Calculated properties

1. VCu4ZnAl2 (space group P4/mmm): r2SCAN meta-GGA density of states at the Fermi level 0.28 per eV per atom
2. La3Ni2Ga (space group P21/c): r2SCAN meta-GGA density of states at the Fermi level 0.95 per eV per atom
3. SrRuGa (space group P4/nmm): r2SCAN meta-GGA density of states at the Fermi level 0.54 per eV per atom
4. BaCaGaGe (space group Amm2): r2SCAN meta-GGA density of states at the Fermi level 0.34 per eV per atom